We ran DFT-PBE on Al4As3Sb (space group Cm) (-0.5% biaxial strain in the (010) plane) and found that its cell volume per atom is 24.9 Å^3/atom.